PBE gives L10 NiFe (P = 3 GPa) an average DOS within approximately ±0.2 eV of the Fermi level of 0.627 states/eV per atom, an average Fermi velocity of 4.615 10⁵ m/s, a spin polarization near the Fermi level of -41.29 % and a maximum local spin moment of 2.626 Bohr magnetons. In the lab, Fe0.5Ni0.5 (alloy, Fm-3m) at ambient pressure shows an ordered moment of 2.54 μB (single crystal, for Fe, 300 K, disordered, neutron scattering). LDA predicts that Hf2Cr3CN4 (R-3m) has an average DOS within approximately ±0.2 eV of the Fermi level of 0.607 states/eV per atom, a spin polarization near the Fermi level of 50.52 % and a maximum local spin moment of 2.534 Bohr magnetons. PBEsol predicts that HfTaNbN3 (I4mm) (on the lattice of HfTaNbC3) has an average DOS within approximately ±0.2 eV of the Fermi level of 0.369 states/eV per atom, a directionally averaged bare plasma frequency of 8.016 eV, a bare in-plane plasma frequency ω_p,ab of 9.319 eV, a c-axis unscreened plasma energy of 4.367 eV, a direction-averaged ρλ of 6.744 10⁻¹⁶ Ω m² and an in-plane ρ_0 × λ (⊥ c) of 5.168 10⁻¹⁶ Ω m². LDA gives trigonal In2Al2N3Sb (#156) (P = 0.5 GPa) an average DOS within approximately ±0.2 eV of the Fermi level of 0.151 states/eV per atom.